DFT results

r2SCAN meta-GGA run on TiSi (titanium monosilicide) (Pnma) finished: average Bader charge of Ti = 1.26 e, average Bader charge of Si = -1.26 e